DFT results

According to r2SCAN+D3(BJ), Ca₃MgCu₂ [P4/mmm] (+1% equibiaxial strain in (100)) has a near-Fermi-level density of states (DOS, window half-width ≈ 0.2 eV) of 0.783 states/eV per atom, a strain energy per atom of 1.010 meV/atom and an avg. in-plane stress (+ = tension) of 0.622 GPa.
According to DFT-HSE06, La₃ScS₄ [Cmmm] has a near-Fermi-level density of states (DOS, window half-width ≈ 0.2 eV) of 0.446 states/eV per atom.
According to optB88-vdW, Cu3Au-type VIr₃ (uniaxial strain ∥ [001]: +3%) has a near-Fermi-level density of states (DOS, window half-width ≈ 0.2 eV) of 0.607 states/eV per atom, a ⟨vF⟩ of 4.564 10⁵ m/s and an axial stress under uniaxial loading (tensile positive) of 11.56 GPa.
According to DFT-r2SCAN, ordered PbGe₀.₇₅Sn₀.₂₅ [P3m1] has a near-Fermi-level density of states (DOS, window half-width ≈ 0.2 eV) of 0.261 states/eV per atom.
At the BEEF-vdW level, Sc₂ZnIn [Fm3̄m] shows a near-Fermi-level density of states (DOS, window half-width ≈ 0.2 eV) of 0.831 states/eV per atom and a ⟨vF⟩ of 2.571 10⁵ m/s.
According to DFT-r2SCAN, TaMoN₂ [Pmm2] has a near-Fermi-level density of states (DOS, window half-width ≈ 0.2 eV) of 0.372 states/eV per atom, a ⟨vF⟩ of 4.588 10⁵ m/s, a Drude plasma energy ħω_p averaged over directions of 4.748 eV and a direction-averaged ρλ of 11.33 10⁻¹⁶ Ω m².
According to DFT-HSE06, YPt₆B₂ [P6/mmm] (lattice fixed to that of CaPt₆B₂) has a near-Fermi-level density of states (DOS, window half-width ≈ 0.2 eV) of 0.227 states/eV per atom.
At the DFT (LDA) level, Ga₄AsBi₃ [I4̄2m] shows a near-Fermi-level density of states (DOS, window half-width ≈ 0.2 eV) of 0.066 states/eV per atom.